MS-PBEl predicts that orthorhombic CdHgTe₂ (Pmn2₁) has an E_f of -0.3 eV/atom. HSE gives Ca2PtAs2 (C2/m) (remark: doubtful: it includes the strain energy of another functional's geometry) an E_f of -1.1 eV/atom. r²SCAN predicts that Ga5SbAs2Se3 (Pmm2) has an E_f of -0.5 eV/atom. AM05 gives orthorhombic TaV₂Pt (Ama2) (remark: doubtful: it includes the strain energy of another functional's geometry) an E_f of -0.4 eV/atom. DFT-LDA gives a sheet of orthorhombic ScGeTe₄ (Cmc2₁) (1 layer thick) (remark: doubtful: it includes the strain energy of another functional's geometry) an E_f of -0.4 eV/atom. WC gives rhombohedral V₃Mo₂ (R3̄m) (remark: doubtful: it includes the strain energy of another functional's geometry) an E_f of -0.1 eV/atom. BEEF-vdW gives rhombohedral Fe₂CoNi₂ (R3̄m) (remark: doubtful: it includes the strain energy of another functional's geometry) an E_f of 0.0 eV/atom. r²SCAN predicts that hexagonal MgZnAl (P6̄2m) has an E_f of -0.1 eV/atom. HSE gives rhombohedral Ca₄Zn₃Sn (R3̄m) (remark: doubtful: it includes the strain energy of another functional's geometry) an E_f of -0.3 eV/atom. DFT-LDA gives Pb6TeSe3Br4 (P1) (remark: doubtful: it includes the strain energy of another functional's geometry) an E_f of -0.8 eV/atom. r²SCAN predicts that monoclinic Ba₂Pt₂Ga₂SnPbGe₂ (C2) has an E_f of -0.7 eV/atom. MACE-MPA-0 (machine-learned potential) predicts that monoclinic Hf₅TeSe₇ (Cm) has an E_f of -1.2 eV/atom.